Calculations on a hcp Ni(0001) slab (10.2 Å thick film) with LDA yield an electron work function of 5.5 eV. In the lab, Ni (fcc, Fm-3m) shows a work function of 5 eV (photoelectric).
Calculations on the Hg_Al defect (next to 3 As and 1 P) in GaAl2P2As (P3m1, no. 156) (1/8 substitution) with PBEsol yield a substitution energy of 1.9 eV.
Calculations on Sn4As3P (Pm-3m, no. 221) with PBE yield a cell parameter a of 5.759 Å.
Calculations on a ScCdInO4(11-20) slab (R3m, no. 160) (8.5 Å thick film) with LDA yield an EA of 4.2 eV.
With HSE06@PBE, we obtain for a wurtzite CdS(11-20) slab (8.4 Å thick film) an EA of 4.1 eV. In experiments on CdS (P63mc), the electron affinity is 4.5 eV (approximate value).
Calculations on ScAlN2 (C2) with PBE yield an average volume per atom of 10 Å³ per atom.
With PBEsol, we obtain for an InGa2As3(11-20) slab (P3m1, no. 156) (6.2 Å thick film) a mean nearest-neighbor separation of 2.485 Å, a vertical distance between the film's topmost and bottommost nuclei of 4.853 Å and a closest atom–atom distance of 2.440 Å.
With r2SCAN, we obtain for a two-dimensional crystal of WS2 an EA of 4.0 eV.
Calculations on bcc Fe with LAK yield a mean density of states in a window of roughly ±0.4 eV centred on EF of 0.581 states/eV per atom, an electron spin polarization in an energy window around EF of -60.79 % and a maximum site-projected spin moment of 2.669 μB. Measurements on it find an ordered moment of 2.2 μB (bcc, for Fe, 0 K, neutron diffraction).
With PBEsol, we obtain for CuAu-ordered AlGaN2 (P-4m2, no. 115) a cell parameter a of 3.142 Å and a c-axis lattice parameter of 4.424 Å.
With r2SCAN, we obtain for an IrPtGeSi(100) slab (Pmn21, no. 31) (5.4 Å thick film) an electron work function of 4.9 eV.
Calculations on SnGeSi2O8 (C2) with r2SCAN (remark: doubtful: it includes the strain energy of another functional's geometry) yield a mixing enthalpy with respect to C2221 SnSiO4 and C2221 GeSiO4 of 0.707 meV atom⁻¹.